Simulation summary

## reaction Al(N(CH3)2)3* → Al(N(CH3)2)2* + N(CH3)2* on Al-terminated RuAl(100) precovered with 1.9 chd per nm², 1.61 nm² cell, chd: 1,3-cyclohexadiene
rev-vdW-DF2 results
remark: the layer rearranges into a higher form than its reference, and a lower one may exist
Al–N distance in the transition state, breaking bond: 3.05 angstrom
imaginary frequency of the transition state (magnitude, rigid slab): 115 cm⁻¹
transition-state net Bader charge of the adsorbate: -0.43 e
change in forward activation energy on including zero-point energy: -0.03 eV

## the reaction Al(N(CH3)2)* + H* → Al* + HN(CH3)2* on Al/Cu-terminated θ-CuAl2(101)
rev-vdW-DF2 results
remark: the saddle is only one stage's, and another may be higher; DFT didn't follow the whole path
Al–N distance in the transition state, breaking bond: 1.89 angstrom
forming N-H bond distance at the TS: 1.59 angstrom
imaginary frequency of the transition state (magnitude, rigid slab): 1087 cm⁻¹
transition-state net Bader charge of the adsorbate: 0.13 e
change in forward activation energy on including zero-point energy: -0.09 eV

## reaction Al(iPr-amd)Cl* → AlCl* + iPr-amd* on Al-terminated NiAl(100), iPr-amd: N,N'-diisopropylacetamidinate
rev-vdW-DF2 results
remark: DFT didn't follow the whole path
Al–N distance in the transition state, breaking bond: 3.09 angstrom
imaginary frequency of the transition state (magnitude, rigid slab): 68 cm⁻¹
transition-state net Bader charge of the adsorbate: -2.71 e
change in forward activation energy on including zero-point energy: -0.04 eV

## reaction Al(iPr-amd)Cl2* → AlCl2* + iPr-amd* on Al/Cu-terminated η2-CuAl(001) (axes b < c < a), iPr-amd: N,N'-diisopropylacetamidinate
rev-vdW-DF2 results
Al–N distance in the transition state, breaking bond: 2.62 angstrom
imaginary frequency of the transition state (magnitude, rigid slab): 83 cm⁻¹
transition-state net Bader charge of the adsorbate: -0.83 e
change in forward activation energy on including zero-point energy: 0.00 eV